First-principles data

Mn2Fe2NiPd2 (space group I4mm, No. 107) / MACE-MPA-0 (machine-learned potential) (remark: doubtful: the cell and its end members may not have kept one structure) / Mn2Fe2Pd3–Mn2Fe2Ni3 mixing energy (Imm2 endmembers as reference): -19.08 meV per atom